Computed values

Formula	Symmetry	Case	Functional	Remark	Result
CsSnBr3	I4/mcm	-	PBEsol	-	enthalpy of formation -1.36 eV atom⁻¹
B4PAsSb2	Pmm2	at 3 GPa	HSE06	-	computed direct gap Eg,dir 0.903 eV
TaNbSi3C5	P3m1	-	HSE06	without LO-TO splitting	highest Γ-point phonon frequency 824 cm⁻¹
Zn3SeTe2	P3m1	-	r2SCAN	-	enthalpy of formation -0.63 eV atom⁻¹
Ti8Fe2ZnCd	I4/mmm	+1.5% uniaxial strain along [001], other dimensions held	PET-OMat-S (machine-learned potential)	without LO-TO splitting	highest Γ-point phonon frequency 325 cm⁻¹
Ag2La2ON3	Pm	-	SevenNet-l3i5 (machine-learned potential)	-	enthalpy of formation -0.55 eV atom⁻¹
BiFeB2O6	R-3	on the lattice of YFeB2O6	r²SCAN+rVV10	-	magnetic moment 0.50 μB/atom
Cd3ZnSe2Te2	Amm2	-	Stillinger-Weber (force field)	-	lowest optical phonon frequency at Γ (imaginary shown as negative) 60.16 cm⁻¹